## intermetallic AlW2(001) slab (Fmmm), 13.1 Å film
PBE results
remark: doubtful: it includes the strain energy of another functional's geometry
surface formation energy: 3.51 J/m^2

## WMoSi4 (tungsten molybdenum silicide) (C2/m), (100) surface plane, 11.8 Å film
PBE results
surface formation energy: 2.42 J/m^2

## Cu2InAlO4 (copper indium aluminum oxide) (C2/m), (010) surface plane, 7.5 Å film
LDA results
surface formation energy: 1.12 J/m^2

## intermetallic TiRuNiAl(110) slab (P4mm), 8.6 Å film
PBEsol results
surface formation energy: 2.11 J/m^2

## intermetallic Ta2WMo2(100) slab (C2/m), 19.4 Å film
PET-OMAD-S (machine-learned potential) results
surface formation energy: 3.11 J/m^2

## Ga3As2Sb(100) slab (I-4m2), 4.2 Å film
PBE results
surface formation energy: 0.40 J/m^2

## HfTiO4 (hafnium titanate) (I41/amd), (110) surface plane, 4.8 Å film
PBEsol results
surface formation energy: 1.03 J/m^2

## α-quartz silica(0001) slab (P3121), 7.4 Å film
PBEsol+D3(BJ) results
remark: doubtful: it includes the strain energy of another functional's geometry
surface formation energy: 2.44 J/m^2
observed: SiO2 (quartz, P3121): mean surface energy 0.78 J/m² (powder)

## rhombohedral lanthanum oxyfluoride(11-20) slab, 6.0 Å film
PBEsol results
surface formation energy: 0.92 J/m^2

## epsilon-Ag3Sn(100) slab (Pmmn), 7.3 Å film
r2SCAN+D3(BJ)+SOC results
remark: doubtful: it includes the strain energy of another functional's geometry
surface formation energy: 1.03 J/m^2

## 2H-zinc sulfide(11-20) slab, 7.7 Å film
Stillinger-Weber (force field) results
surface formation energy: 1.19 J/m^2

## δ-zinc chloride(100) slab, 9.6 Å film
PET-OMat-S+D3(BJ) (machine-learned potential) results
surface formation energy: 0.38 J/m^2